Computed values

Mg2Y2Rh4SnSi3 [P-1], ordered, space group P-1, 42% unlike pairs by r²SCAN -> electronic density of states near the Fermi level (within about 0.4 eV) 0.421 states/eV per atom, energy difference ΔE with respect to the Cm ordered configuration -5.572 meV per atom